Simulation summary

| crystal | space group | functional | result |
|---|---|---|---|
| Bi3AuBa3 | Imm2, #44 | r2SCAN+rVV10 | R at λ = 450 nm 42 %; R at λ = 550 nm 42 %; R at λ = 633 nm 45 %; R at λ = 650 nm 46 % |
| SnPd14Y | P4/mmm, #123 | r2SCAN | mean Y Bader volume 12.6 Å^3; mean Pd Bader volume 16.0 Å^3; mean Sn Bader volume 15.4 Å^3 |
| SnNi6V | P4/mmm, #123 | r2SCAN | ε1 at 633 nm -8.9; Im(ε) at 633 nm 31 |
| IrCo2Fe3 | Cmmm, #65 | r2SCAN | ΔHf -0.20 eV per atom |